Calculated properties

With DFT-r2SCAN, we obtain for TiCo4Au in F-43m a DOS at the Fermi level (SOC included) of 1.01 per eV per atom.
Calculations on Pd3ScO6 in Cmmm with DFT-r2SCAN yield a worst-axis ρ0λ of 109 ×10⁻¹⁶ Ω m².